Simulation summary

crystal	space group	system	method	remark	result
a-InGaZnO$_{4}$ obtained at a quenching rate of 3 K ps⁻¹	-	O atom (bonded to 1 In, 1 Ga and 1 Zn at 1.82 to 2.05 Å), melt-quench model no. 7, without defects	LAK on r2SCAN geometries	such values missed their lab check; a learned potential made the glass	¹⁷O C_Q 4.38 MHz
CO-covered Si-terminated Mo$_{3}$Si(110)	-	surface cell area 1.35 nm²	rev-vdW-DF2	not checked against measurements; lies above a mixture of thinner and denser layers in rev-vdW-DF2	adsorption energy per adsorbate averaged over the adlayer, 6.7 per square nanometre, negative if bound -1.53 eV; adsorption energy per adsorbate averaged over the adlayer, 7.4 per square nanometre, negative if bound -1.41 eV; adsorption energy per adsorbate averaged over the adlayer, 8.9 per square nanometre, negative if bound -1.27 eV
3C-SiC	-	arsenic-for-carbon substitution (AsC), defect charge of +1	r2SCAN meta-GGA	-	radial distance R of the 4 nearest Si atoms from As 2.19 angstrom; As–Si stretching force constant for the 4 nearest Si neighbors 15.2 eV/Å²
the aqueous equilibrium [WO2F3(H2O)]⁻ ⇌ [WO2F3(OH)]²⁻ + H⁺	-	-	ωB97M-V/SMD//B3LYP-D4 with 12 explicit outer waters	this method missed its lab check; the method's mean absolute error on like measurements is 1.6 log units	pKa (25 °C) 5.7; Δ$_{r}$G⦵(25 °C) 32.7 kJ/mol
CH$_{3}$CH$_{2}$CH$_{3}$ adsorbed on the N-terminated (10-11) surface of ε-TaN	-	-	RPBE//rev-vdW-DF2	the same calculation in rev-vdW-DF2 missed its lab check	adsorbate binding energy (negative = attractive) -0.02 eV; energy of formation from CH$_{4}$(g) and H$_{2}$(g) 1.59 eV
Gd,Ti-codoped t-ZrO$_{2}$ (P42/nmc) with 12.5% Gd and 6.25% Ti on the cation sublattice and 3.12% of O sites vacant for charge compensation	-	fully relaxed Zr$_{26}$Gd$_{4}$Ti$_{2}$O$_{62}$ supercell, one special quasi-random structure	r2SCAN+rVV10	this method missed its lab check; the tetragonal cell is distorted, and is tetragonal only on average; the cell is held, and may deform if free	direction-averaged clamped-strain static permittivity 34.5; smallest principal component of the clamped static dielectric tensor 28.1; middle principal static relative permittivity at fixed strain 36.1; ε$_{max}$^S (static, largest principal value) 39.3
Si2N2O	Cmc21	vacancy of N, charge -1	r2SCAN meta-GGA	such values missed their lab check; the frozen core may make Si's shifts 10 to 20% too large	initial-state chemical shift of the silicon 2p binding energy for one atom 1.2 Å from the centre of the defect, referenced to the perfect lattice -0.90 eV; initial-state chemical shift of the silicon 2p binding energy for one atom 1.7 Å from the centre of the defect, referenced to the perfect lattice -1.34 eV; initial-state chemical shift of the silicon 2p binding energy for one atom 1.8 Å from the centre of the defect, referenced to the perfect lattice -1.67 eV; initial-state chemical shift of the silicon 2p binding energy for one atom 3.1 Å from the centre of the defect, referenced to the perfect lattice -0.59 eV; initial-state chemical shift of the silicon 2p binding energy for one atom 3.3 Å from the centre of the defect, referenced to the perfect lattice -0.89 eV; initial-state chemical shift of the silicon 2p binding energy for one atom 3.5 Å from the centre of the defect, referenced to the perfect lattice -0.94 eV
monoclinic ZrO$_{2}$	P2$_{1}$/c, monoclinic	zirconium vacancy defect (VZr), charge -1, spin 1/2, about C1 symmetry, nucleus: Zr with 7 O at 1.92 to 2.75 Å, 2.75 Å from the atom with the most spin	PBEsol on HSE06 geometries	the state is in doubt; the isotropic part lacks core polarization	⁹¹Zr dipolar hyperfine term T (A∥ = a$_{iso}$ + 2T) 0.12 MHz
Σ51 [1-10](117) symmetrical tilt grain boundary in face-centered cubic iridium	-	-	RPBE	not checked against measurements	work of separation into two free surfaces 3.88 J/m2
gas-phase dissociative ionization e⁻ + GeF4(thf) → GeF4⁺ + THF + 2 e⁻	-	thf: tetrahydrofuran	PBE0-D3(BJ)//ωB97X-D3(BJ)	not checked against measurements	thermochemical threshold at 0 K 15.06 eV
perovskite (BaTiO$_{3}$)_8 containing 5 substitutional Hf at Ti positions	-	one quasi-random cell, stress-free, space group Amm2	DFT (PBEsol)	not checked against measurements; its symmetry isn't settled	calculated bandgap energy 2.69 eV
solid Ni(S2CNEt2)2	-	crystal of discrete molecules packed in P21/c, 2 f.u. in the primitive cell	r2SCAN+rVV10//rev-vdW-DF2	the same calculation in rev-vdW-DF2 missed its lab check on differences between like compounds; melting and decomposition are ignored	log10 VP (Pa, 25 °C) -10.7; log10 VP (Pa, 225 °C) 0.7; log10 VP (Pa, 275 °C) 2.3; log10 VP (Pa, 325 °C) 3.5; sublimation point at 1 Torr 543 K
Pt_2/α-Al$_{2}$O$_{3}$(0001) (clean surface)	-	no reaction with the surface	rev-vdW-DF2	the same calculation in r2SCAN+rVV10 missed its lab check; the flat form isn't level	energy of the heaped or upright form less the flat-lying form 0.66 eV
a free-standing (101) film of 6 cation layers cut from tetragonal (P42/nmc) ZrO2	-	indexed on a 3.6 × 3.6 × 5.2 Å cell, bare, doped with 1 La for Zr and 1 interstitial H per 45 Å² cell, dopants in the second cation layer	r2SCAN+rVV10	not checked against measurements	⟨ECoN⟩ of La 7.8; average length of the bonds formed by lanthanum 2.454 angstrom; mean La Bader charge 2.16 e; shortest lanthanum–hydrogen distance 3.63 angstrom; average change in host bond vectors far from the dopant sites 0.04 angstrom
Pt$_{5}$GaP	P4/mmm, tetragonal	at the r2SCAN equilibrium geometry	r2SCAN+SOC + Boltzmann transport with a constant mean free path	the same calculation in r2SCAN missed its lab check; the lattice has imaginary phonons at 295 K in one or more functionals; a component's sign depends on the scattering that is assumed	weak-field ordinary Hall coefficient at 295 K with the magnetic field along the a axis -2.98 ×10⁻¹⁰ m³/C; normal Hall coefficient at 295 K in a weak magnetic field parallel to c (negative for n-type conduction) 13.3 ×10⁻¹⁰ m³/C; orientationally averaged weak-field ordinary Hall coefficient at 295 K 2.45 ×10⁻¹⁰ m³/C
clean NiSi(010) slab (Miller indices referred to the Pnma cell with b shortest)	-	O atom (in C2H3O; bonded to C, and to Si of the surface) of reacted acetic acid (split into C2H3O (on Ni and Si) and OH (on Si)), surface coverage 0.89 nm⁻²	RPBE ΔSCF on r2SCAN+rVV10 geometries	not checked against measurements; the thin slab distorts; the surface is metastable, as it has a lower form; other products may be lower	O 1s BE shift (after adding the work function of the surface without adsorbates, reference: O attached to C in AcOH vapor) -2.27 eV